DFT results

Within r2SCAN, magnesium at the tin position (next to 10 Nb and 2 Ta) in Ta2Nb10Sn3As (Pmmm, no. 47) (1 out of 6) is found to have a substitution energy E_sub of 1.93 eV. Chromium at the molybdenum position (site 1 of 2) in Mo2V2S7Se (P3m1, no. 156) (1 out of 6) was studied in rVV10, where its substitution energy E_sub equals 0.83 eV. A two-dimensional (2D) nanosheet of TaS5 (P21/m, no. 11) (1L) was studied in mBEEF (remark: doubtful), where its E_vac − E_F equals 5.18 eV. Within r2SCAN, indium at the hafnium position (8-fold site) in Hf3GeO8 (I-42m, no. 121) (1 out of 12) is found to have an a-axis length of 4.993 Å, a length of lattice vector c of 10.49 Å, an average nearest-neighbor distance at the 8-coordinate dopant site of 2.263 Å and a relative change in mean atomic volume of 0.788 %. Within WC, V3Rh2 (I4/mmm) (remark: doubtful: it includes the strain energy of another functional's geometry) is found to have a formation energy per atom of -0.27 eV/atom. The (010) surface plane of HfNbTi2O8 (Cmmm, no. 65) (10.0 Å thick) was studied in r2SCAN, where its N(E) within ~0.2 eV of E_F equals 0.294 states/eV per atom and its spin polarization near E_F equals 93.91 %. Within SevenNet-l3i5 (machine-learned potential), InGaCrAlO6 (R3) is found to have an elastic stiffness coefficient c44 of 86.10 GPa, a highest Gamma-point phonon wavenumber of the calculated cell of 646.8 1/cm, a mixing energy relative to In2CrAlO6 and Ga2CrAlO6 in the R3 structure of 17.68 meV/atom, a Poisson's ratio (Voigt–Reuss–Hill average) of 0.297, a v_L (polycrystal) of 7.372 km/s and a shear sound speed (polycrystalline) of 3.962 km/s. The (110) surface plane of CsLiPbSe2 (C2/m, no. 12) (8.6 Å thick) was studied in r2SCAN+rVV10, where its EA equals 1.73 eV. Within PBEsol, LaY2IrO7 (Cmcm, no. 63) is found to have a formation energy per atom of -2.75 eV/atom. The (100) surface plane of Nb8Ni (I4/mmm, no. 139) (4.8 Å thick) was studied in r2SCAN+rVV10, where its γ_surf equals 2.87 J/m². Co substituting for V (12-fold site) in LaVOSe2 (C2/m) (1 in 6) was studied in r2SCAN, where its N(E) within ~0.4 eV of E_F equals 0.289 states/eV per atom, its spin polarization near E_F equals 81.23 %, its net spin magnetisation per cell equals 12.5 Bohr magnetons and its maximum local spin moment equals 2.503 Bohr magnetons. A neutral missing sulfur atom in NiPS (Pca21, no. 29) (24-atom host supercell, chemical potentials taken from the elemental phases) was studied in BLYP (remark: doubtful: it includes the strain energy of another functional's geometry), where its defect formation enthalpy ΔH_f equals 0.68 eV.